First-principles data

With DFT (r2SCAN), we obtain for interstitial H at the (114)[1-10] symmetric tilt grain boundary in C11b MoSi2 (one solute atom per 0.81 nm²) (remark: not checked against measurements) a segregation energy from an interstitial site in bulk MoSi2 (negative if bound) (most stable site) of -0.89 eV.